Computed values

PBEsol predicts that VCr2 (I4/mmm) has an energy of formation of -0.09 eV per atom.